{"compound": "decomposition of surface-bound CFO to surface-bound CO and fluorine adatom on Rh(100)", "method": "rev-vdW-DF2", "remark": "the saddle is mainly another motion than the bond's breaking", "r(C···F) of the scissile bond in the transition structure [Å]": 1.43, "ν‡ (magnitude of the imaginary frequency, fixed slab) [cm⁻¹]": 35, "net adsorbate charge at the transition state from Bader analysis [e]": -0.37, "zero-point energy contribution to the forward activation barrier [eV]": -0.01}